HfO2/SiO2 dielectric stack on the (001) surface of Si0.75Ge0.25 constrained in plane to the Si lattice constant, Si dangling bond (backed by one Ge, one O and one Si) with Al in place of the Si (charge 0; 0.7 Å into the Si0.75Ge0.25 from the Si0.75Ge0.25/SiO2 interface at the channel's upper face; nearest its centre are Al at 0.0 Å, O at 1.7 Å and Si at 2.4 Å) in a stack by PBEsol on HSE06 geometries (remark: atoms' shifts narrowly missed their lab check; one small model of the interface; the alloy is an ordered stand-in) => initial-state Ge 2p XPS shift produced by the defect at a single atomic site 3.4 Å from its center 0.02 eV, initial-state Ge 2p XPS shift produced by the defect at a single atomic site 3.5 Å from its center 0.02 eV, initial-state Si 2p XPS shift produced by the defect at a single atomic site 3.6 Å from its center 0.19 eV, initial-state Si 2p XPS shift produced by the defect at a single atomic site 3.8 Å from its center -0.05 eV, initial-state Si 2p XPS shift produced by the defect at a single atomic site 3.9 Å from its center -0.07 eV, initial-state O 1s XPS shift produced by the defect at a single atomic site 4.0 Å from its center 0.01 eV